[r2SCAN] AgCu5 [Amm2], (010) surface, 3.9 Å film: surface energy = 1.53 J/m²
[PET-OMat-S (machine-learned potential)] Y₅PtSe₄(100) [I4/mmm, No. 139], 6.0 Å thick: surface energy = 0.91 J/m²
[AM05] Ti₂TaZn(110) [P4/mmm, No. 123], 9.1 Å thick (remark: doubtful: it includes the strain energy of another functional's geometry): surface energy = 2.31 J/m²
[r2SCAN] cadmium cyanamide (CdCN₂) [R3̄m, No. 166], (112̄0)-oriented surface, 5.3 Å thick: surface energy = 0.59 J/m²
[PBEsol] Cd₅S₄Se(100) [I4̄, No. 82], 4.6 Å thick: surface energy = 0.62 J/m²
[PBEsol] TaWGe2Si2 [P4/mmm], (110) surface, 11.6 Å film: surface energy = 2.18 J/m²
[MACE-MPA-0 (machine-learned potential)] Y6Rh5Ga [Immm], (001) surface, 7.2 Å film: surface energy = 1.10 J/m²
[TM] SrH₂PbO₂Br₂(010) [Cm, No. 8], 10.1 Å thick (remark: doubtful: it includes the strain energy of another functional's geometry): surface energy = 0.54 J/m²
[HSE06] Y₃Rh₂Au₃(101̄0) [P6̄2m, No. 189], 18.5 Å thick (remark: doubtful: it includes the strain energy of another functional's geometry): surface energy = 1.47 J/m²
[r2SCAN+D4] AuCuIn₄(101) [P4/mmm, No. 123], 3.7 Å thick: surface energy = 0.75 J/m²
[SCAN] Pb₃Se₂Te(110) [P2/m, No. 10], 11.4 Å thick (remark: doubtful: it includes the strain energy of another functional's geometry): surface energy = 0.39 J/m²
[HSE06] MgPb4Se5 [C2/m], (010) surface, 8.4 Å film: surface energy = 0.24 J/m²
[HSE06] RbZnP(112̄0) [P6₃/mmc, No. 194], 4.1 Å thick: surface energy = 0.36 J/m²
[LDA] TiVCrMn [F-43m], (110) surface, 4.1 Å film (remark: doubtful: it includes the strain energy of another functional's geometry): surface energy = 2.91 J/m²
[optB86b-vdW] KLiZnTe₂(100) [C2/m, No. 12], 12.0 Å thick (remark: doubtful: it includes the strain energy of another functional's geometry): surface energy = 0.43 J/m²
[r2SCAN] Pd2PtGe2 [Cmc21], (010) surface, 6.8 Å film: surface energy = 0.93 J/m²
[PBEsol] ZrTi₆Sb₆(101̄1) [P6/mmm, No. 191], 4.3 Å thick: surface energy = 1.23 J/m²
[CHGNet 0.3.0 (machine-learned potential)] HfVO4 [P21/c], (001) surface, 14.6 Å film: surface energy = 0.63 J/m²
[PET-OMat-S (machine-learned potential)] Ti₃Ru₂Pt(110) [P4/mmm, No. 123], 4.4 Å thick: surface energy = 1.82 J/m²
[r2SCAN+D3(BJ)] Ti₅In₆(001) [Immm, No. 71], 19.8 Å thick: surface energy = 1.69 J/m²
[PBEsol] Hg₃S₂Se(010) [Cc, No. 9], 6.3 Å thick: surface energy = 0.25 J/m²
[PBEsol] SrRuPF(101) [P4/nmm, No. 129], 14.5 Å thick: surface energy = 1.21 J/m²
[SevenNet-l3i5 (machine-learned potential)] La₂Pd₂Sn(100) [P4/mbm, No. 127], 7.8 Å thick: surface energy = 0.75 J/m²
[PBEsol] trititanium aluminide (Ti₃Al) [I4/mmm, No. 139], (100)-oriented surface, 7.9 Å thick: surface energy = 2.01 J/m²
[r2SCAN+rVV10+SOC] Ta₅Mo(010) [Cmmm, No. 65], 20.8 Å thick: surface energy = 3.03 J/m²
[r2SCAN] SnSTe(110) [Imma, No. 74], 11.1 Å thick (remark: doubtful: this method may have relaxed the cell to another structure than the given one): surface energy = 0.22 J/m²
[HSE06] CoVO₄(100) [C2/m, No. 12], 16.6 Å thick: surface energy = 0.90 J/m²
[r2SCAN] SrS2 [C2/c], (010) surface, 9.0 Å film: surface energy = 0.75 J/m²
[r2SCAN] PdIn₂(100) [I4/mcm, No. 140], 9.8 Å thick: surface energy = 0.83 J/m²
[r2SCAN+rVV10] InGaAl2P4 [I-42m], (100) surface, 5.6 Å film: surface energy = 1.22 J/m²
[PET-OMat-S (machine-learned potential)] Ta₄Rh₅(100) [I4/mmm, No. 139], 8.4 Å thick: surface energy = 2.52 J/m²
[r2SCAN] L12 Pt₃Sn(311), 7.2 Å thick: surface energy = 1.63 J/m²